Simulation summary

Task: estimate the r2SCAN meta-GGA result for a freestanding NW (wire axis ∥ [10-10], D = 0.64 nm) of Pd2Al3 in P-3m1 (15 atoms/cell, cell formula Al9Pd6) (remark: partly reconstructed from the ideal cut).
Answer: mean bond-length relaxation (d_relaxed − d_ideal)/d_ideal from the ideal cut 1.4 % and maximum transverse internuclear separation d_max in the wire 4.9 Å

Q: What does r2SCAN meta-GGA give for a freestanding NW (wire axis ∥ [10-10], D = 0.62 nm) of Cu2Al3 in P-3m1 (15 atoms/cell, cell formula Al9Cu6) (remark: magnetic here, unlike the bulk, perhaps spuriously)?
A: The mean bond-length relaxation (d_relaxed − d_ideal)/d_ideal from the ideal cut is -1.0 % and the maximum transverse internuclear separation d_max in the wire is 5.1 Å.